crystal	space group	functional	result
AlYbB₄	Cmmm	r²SCAN	interband ε2 (3 eV) 9.1; interband ε2 (5 eV) 8.6
Pd₄Sc₃Y	P4/mmm	r²SCAN	interband ε2 (0.5 eV) 8.5; interband ε2 (0.75 eV) 4.9; interband ε2 (1 eV) 12; interband ε2 (1.25 eV) 14; interband ε2 (1.5 eV) 9.4; interband ε2 (2 eV) 5.8
Sn₃Pt₄Sr₂Sb	P4̄m2	r²SCAN	interband ε2 (3 eV) 5.8; interband ε2 (5 eV) 7.0
Pt₄NdGe₁₂	Im3̄	r²SCAN	interband ε2 (0.5 eV) 105; interband ε2 (0.75 eV) 71; interband ε2 (1 eV) 56; interband ε2 (1.25 eV) 26; interband ε2 (1.5 eV) 15; interband ε2 (2 eV) 16
Pd₂MgBa	R3̄m	r²SCAN	interband ε2 (3 eV) 8.2; interband ε2 (5 eV) 3.2
Nb₂CuS₆	C2/m	r2SCAN+rVV10	interband ε2 (3 eV) 6.9; interband ε2 (5 eV) 13
RhRu₄Ti₅	P4/mmm	r²SCAN	interband ε2 (3 eV) 27; interband ε2 (5 eV) 14
ZrRh5Ga4	P4/mmm	r²SCAN	interband ε2 (0.5 eV) 35; interband ε2 (0.75 eV) 26; interband ε2 (1 eV) 24; interband ε2 (1.25 eV) 26; interband ε2 (1.5 eV) 26; interband ε2 (2 eV) 18
In3Te4	C2/m	r2SCAN+rVV10	interband ε2 (0.5 eV) 8.2; interband ε2 (0.75 eV) 5.8; interband ε2 (1 eV) 9.2; interband ε2 (1.25 eV) 12; interband ε2 (1.5 eV) 15; interband ε2 (2 eV) 12
Sn₂NiBa	Cmmm	r²SCAN	interband ε2 (0.5 eV) 23; interband ε2 (0.75 eV) 26; interband ε2 (1 eV) 21; interband ε2 (1.25 eV) 16; interband ε2 (1.5 eV) 19; interband ε2 (2 eV) 12
La6Ru2Sn	C2/m	r²SCAN	interband ε2 (0.5 eV) 81; interband ε2 (0.75 eV) 45; interband ε2 (1 eV) 37; interband ε2 (1.25 eV) 29; interband ε2 (1.5 eV) 27; interband ε2 (2 eV) 23
HfZr2Ni4P4	Pm	r²SCAN	interband ε2 (0.5 eV) 28; interband ε2 (0.75 eV) 30; interband ε2 (1 eV) 33; interband ε2 (1.25 eV) 25; interband ε2 (1.5 eV) 23; interband ε2 (2 eV) 19